Al<sub>4</sub>As<sub>2</sub>GaP<sub>3</sub> (Cm, #8)
functional: PET-MAD-S 1.6 (machine-learned potential)
Debye temperature from elastic constants: 438.7 K